Computed values

formula & space group & functional & result \\
\hline
triclinic TlAcSn$_{2}$Cl$_{8}$ & #2 & r2SCAN+rVV10 & number of 6s electrons per thallium atom in filled states 1.9; VBM-referenced center of mass of the occupied Tl 6s partial DOS -3.49 eV; number of 6p electrons per thallium atom in filled states 0.8; number of 6d electrons per actinium atom in filled states 1.5; number of 5f electrons per actinium atom in filled states 0.4; VBM-referenced center of mass of the occupied Ac 5f partial DOS -2.23 eV \\
hexagonal Zr$_{3}$RhPdAuZn$_{3}$ & #174 & r2SCAN meta-GGA & reflectance at 450 nm 52 %; reflectance at 550 nm 58 %; reflectance at 633 nm 57 %; reflectance at 650 nm 57 % \\